Simulation summary

[ωB97M-V//PBE0-D3(BJ)] gas-phase reaction P(CF3)3 → P(CF3)2 + CF3: bond dissociation enthalpy (BDE) at 298 K = 297.4 kJ/mol, free energy change ΔG for the reaction at 298 K, 1 bar = 238 kJ/mol, free energy change ΔG for the reaction at 500 K, 1 bar = 196 kJ/mol, free energy change ΔG for the reaction at 700 K, 1 bar = 155 kJ/mol
[r2SCAN] Ru70Ta30 (amorphous), without spin (remark: not checked against measurements; a learned potential made the glass): mass per unit volume = 13.65 g cm⁻³, density of states at the Fermi level = 0.82 states/(eV atom)
[transition-state theory on ωB97M(2)//PBE0-D3(BJ)] the gas-phase reaction TeH(NEt2) → Te + HNEt2 (remark: not checked against measurements; the products need a change of spin): log10(k∞/s⁻¹) at 200 °C = -1.8, log10(k∞/s⁻¹) at 300 °C = 0.8, log10(k∞/s⁻¹) at 400 °C = 2.6
[r2SCAN+rVV10] one Rh atom on free-standing monolayer InSe with one Se vacancy in the upper face, at the transition state for passing through: energy cost of deforming the sheet = 1.77 eV
[rev-vdW-DF2] decomposition of surface-bound CO2 to surface-bound CO and O on Ir(111) already carrying 5.8 O adatoms per nm², 1.03 nm² cell (remark: this method missed its lab check on clean surfaces' barriers; the barrier may be too high, as the path starts above the reactants' lowest state): activation energy from the adsorbed reactant = 0.90 eV, activation energy of the reverse reaction from the separately adsorbed products = 1.15 eV, apparent activation energy relative to the gas-phase reactant = 0.65 eV, TS energy shift, covered minus clean surface, gas-referenced = 0.34 eV
[B2GP-PLYP-D3(BJ)//ωB97X-D3(BJ)] gas-phase dissociative electron attachment e⁻ + GeMeCl3 → GeCl3⁻ + CH3 (remark: not checked against measurements): thermochemical reaction threshold ΔE(0 K) = -0.47 eV
[r2SCAN+rVV10] (-111) facet of monoclinic HfO2 hydroxylated to 2.3 terminal and 2.3 bridging OH sites per nm², loss peak (mostly the O-H stretch of hydrogen-bonded OH bonded to two Hf) in the infrared difference spectrum (after less before, reacting groups only, field normal to the surface, 20 cm-1 line width) of the step OH* + CF3COOH → O2CCF3* + H2O, 1.3 nm² cell (remark: such values missed their lab check in r2SCAN+rVV10; the product may have lower forms): harmonic vibrational frequency = 3112 cm^-1
[r2SCAN with semicore states] amorphous InGaZnO_x (In/Ga/Zn molar ratio 1/1/4), In atom (bonded to 6 O at 2.16 to 2.36 Å), defect-free, quenched sample 4 (remark: such values missed their lab check, which had only other elements; a learned potential made the glass): quadrupole coupling constant C_Q of ¹¹⁵In = 204 MHz